formula & space group & system & theory & remark & result \\
\hline
adsorbate-free GaP(110) & - & neutral S atom on P's site, cell cross-section 1.25 nm² parallel to the surface & rev-vdW-DF2//r2SCAN+rVV10 & r2SCAN+rVV10 missed its lab check; may include the trapping of the dopant's carrier & ΔE_seg(L6→L1, the top layer), negative for favourable segregation -0.87 eV; E(layer 2) − E(layer 6) -0.35 eV; ΔE_seg(L6→L3), negative for favourable segregation -0.28 eV; segregation energy from the sixth to the fourth atomic layer, negative if favourable -0.23 eV \\
GaAs & - & Si_Ga–V_As complex, charge +1, spin 1/2, about Cs symmetry, nucleus: As with 1 Si at 2.39 Å and 3 Ga at 2.48 to 2.49 Å, 2.39 Å from the atom with the most spin, mean of 2 alike & r2SCAN on HSE06 geometries & this charge is never the stable one; the isotropic part lacks core polarization; in a test radical the isotropic part was over 25% off the all-electron value & ⁷⁵As isotropic hfcc 48.2 MHz; ⁷⁵As anisotropic HFCC (A∥ − A_iso)/2 18.6 MHz \\
β-Si3N4(0001) (6.0 OH/nm², 6.0 NH/nm²) & - & C atom (bonded to 3 H and C; one of 2 alike) of intact adsorbed AlMe2(OiPr), adsorbate coverage of 0.67 per nm² & HSE06 ΔSCF on r2SCAN+rVV10 geometries & not checked against measurements; the surface is metastable, as it has a lower form & carbon 1s core-electron binding energy shift (ΔCEBE) relative to C bonded to 3 H and one C in gaseous (CH3)2AlOCH(CH3)2 -0.32 eV \\
gaseous Ti(CF3)4 & - & name: tetrakis(trifluoromethyl)titanium & r2SCAN-D4//ωB97X-D3(BJ) & not checked against measurements; DFT may falsely share the charge between the ion's pieces & IE_ad (cation made up of loosely associated fragments) 4.22 eV \\
OsSi & Pm-3m & freestanding 3.95 nm thick membrane with (110) surface orientation, made, conduction along [001] at 300 K, 19 atomic planes thick & PBEsol + non-self-consistent spin-orbit coupling on rescaled r2SCAN geometries & not checked against measurements & ballistic Landauer conductance per unit width at μ − EF = -0.2 eV 23.9 G₀/nm; ballistic Landauer conductance per unit width at μ − EF = -0.1 eV 22.6 G₀/nm; ballistic Landauer conductance per unit width at μ − EF = +0.1 eV 20.4 G₀/nm; ballistic Landauer conductance per unit width at μ − EF = +0.2 eV 22.0 G₀/nm \\
α-quartz SiO2 & P3221 & B on Si's site next to interstitial Cu, net spin 1 μB at charge -1 and 0 μB at charge -2, in a metastable form at charge -2 & HISS & one charge is never the lowest (negative U); such values missed their lab check & vertical optical transition energy for electron ionization at q = -2 3.18 eV; Eem for hole capture at q = -2 (vertical, if radiative) 5.80 eV \\
(NH2 + H)/Si(100)-(2×1) with one pair on every dimer and all pairs oriented alike along the row & - & band of the Si-N stretch of NH2 bonded to Si (4 modes per cell) at the reacting site before the step N-H* + HfCl4 → N-HfCl3* + HCl, cell covering 1.2 square nanometres & rev-vdW-DF2 & - & mean harmonic wavenumber weighted by IR intensity 788 cm^-1 \\
MoSi2 & I4/mmm & off-stoichiometric, +0.2 at.% Si & RPBE + dilute-defect thermodynamics & the same calculation in r2SCAN missed its lab check on diffusion in compounds; a lower path may exist; may not be converged with the cell's size & Q_eff for basal-plane diffusion via Mo vacancies at 300 °C, E_f + Em 5.30 eV; Ea = E_f + Em for diffusion in the ab plane mediated by Si antisite-vacancy pairs at 300 °C, effective value 4.12 eV; effective activation energy for divacancy-mediated diffusion in the basal plane at 300 °C (formation + migration) 6.23 eV; effective activation energy for Mo interstitial-mediated diffusion in the basal plane at 300 °C (formation + migration) 11.49 eV \\
amorphous multicomponent oxide with In, Ga and Zn cations in a mole ratio of 3:2:1 & - & metal with a share of the trapped electrons at an O vacancy holding one H (charge -1; with two electrons trapped on metals) & HSE06 ΔSCF on r2SCAN geometries & not checked against measurements; a learned potential made the glass; without the cell's charged background, about 0.2 eV higher per unit of positive charge; most sites may ionize in a larger cell; some sites include a lasting rearrangement of the glass; most sites are probably less stable than at charge +1 & minimum In 3d core-level binding-energy shift over 39 In sites (relative to the In mean in the defect-free film) -1.13 eV; highest indium 3d binding-energy shift among the 39 sites occupied by indium, with that element's mean in the defect-free film taken as zero -0.02 eV; In 3d core-level shift (CLS) averaged over the 10 sites with 3 O as bonded neighbours and referenced to the mean In binding energy in the defect-free film -0.51 eV; In 3d core-level shift (CLS) averaged over the 14 sites with 4 O as bonded neighbours and referenced to the mean In binding energy in the defect-free film -0.49 eV; ΔEB(In 3d) averaged over the 3 sites with a first coordination shell of 4 O and 1 H, measured from the mean In value in the film without defects -0.40 eV; In 3d core-level shift (CLS) averaged over the 10 sites with 5 O as bonded neighbours and referenced to the mean In binding energy in the defect-free film -0.55 eV \\
breaking of the Si–O bond (Si(OH)2-O in ring Si(OH)2O(SiH2O)3, cluster model of SiO2) by the H2PO4⁻ anion in aqueous solution & - & 3 additional explicit waters, etchant concentration 1 mol/L, associative mechanism, alternative to the lowest-energy path located & PBE0-D3(BJ)/SMD//B3LYP-D4 & this method missed its lab check & Gibbs free energy barrier at 25 °C (largest rise from the reactants or any preceding minimum) 68.4 kJ mol⁻¹ \\
wurtzite ZnO & P63mc & Li on Zn's site, charge -1, C3v symmetry & RPBE at r2SCAN's lattice & - & interatomic distance d_Li–O from the defect Li, averaged over 4 adjacent O atoms 1.927 Å \\
O interstitial near the amorphous Al2O3/amorphous InGaZn4O7 interface & - & distance 6.7 Å into a-InGaZn4O7 from interface 1, bonding: 2 O (q = +2), 1 Ga + 1 In + 2 Zn (q = -2) & r2SCAN & one site in one model; shallow levels aren't counted & energetically favored charge state with the Fermi level at the top of the valence band of amorphous InGaZn4O7 1 e; stable charge state at the CBM of amorphous InGaZn4O7 -2 e \\